| Crystal | Space group | System | Functional | Result |
|---|---|---|---|---|
| Sn<sub>3</sub>PbO<sub>8</sub> | Pm | +2% biaxial (001) strain at constant perpendicular cell length | r2SCAN | median of the optical transition energies 6.734 eV; E<sub>strain</sub> 8.923 meV per atom; direction-averaged in-plane stress σ<sub>ip</sub> (positive for tension) 6.098 GPa |
| carbon disulfide | Cmce | (001) biaxial strain, ε = -2.4% | rVV10 | median of the optical transition energies 3.859 eV |